First-principles data

When the (11-20) face of rhodium monoboride (space group P-6m2) is calculated with r2SCAN+rVV10, the work function Φ is 4.93 eV.